Q: What does ωB97M-V//ωB97X-D3(BJ) give for the gas-phase dissociative ionization e⁻ + MoCp(NH2)2 → MoCp(NH2) + NH2⁺ + 2 e⁻ (remark: not checked against measurements; a ground state's spin is unsure)?
A: The thermodynamic threshold energy at 0 K is 14.29 eV.

Task: estimate the r2SCAN-D4//ωB97X-D3(BJ) result for the gas-phase dissociative electron attachment e⁻ + GeHMe2Cl → GeHMeCl + CH3⁻ (remark: not checked against measurements).
Answer: thermodynamic threshold energy at 0 K 3.26 eV